crystal, space group, system, theory, remark, calculated smallest valence-to-conduction band gap at the same k-point [eV]
CuIrO4, "I4_1md, no. 109", "(110) facet, 6.6 Å thin film", HISS, doubtful, 0.481
RbGaPH, P3m1, "(11-20) surface, 3.9 Å film", HSE06, -, 2.825